Simulation summary

PET-OMat-S (machine-learned potential) gives AlGa2In3N6 (space group P3m1, trigonal) a volume per atom of 13.7 A^3/atom.
DFT (PBEsol) gives CP4Zr4 (space group I4/mmm, tetragonal) a volume per atom of 23.6 A^3/atom.
DFT (PBEsol) gives HfO6PbSnZr (space group F-43m, cubic) a volume per atom of 14.0 A^3/atom.
DFT (PBEsol) gives NiSi2Ti (space group P4/mmm, tetragonal) (biaxially strained by +0.75% in the (110) plane) a volume per atom of 12.5 A^3/atom.
DFT (PBE) predicts that AsCrHf9W3 (space group P63/mmc, hexagonal) has a volume per atom of 20.0 A^3/atom.
DFT-LDA gives Mg2N4SiSn (space group I-4, tetragonal) (ε_[001] = +1.6%, uniaxial) a volume per atom of 12.0 A^3/atom.
PET-OMAD-S+D3(BJ) (machine-learned potential) predicts that Cl3Cs2I3Sn2 (space group Pmmm, orthorhombic) has a volume per atom of 37.8 A^3/atom.
PBE+D3(BJ) gives As3Sb (space group Pm, monoclinic) (pressure: 2 GPa) a volume per atom of 22.5 A^3/atom.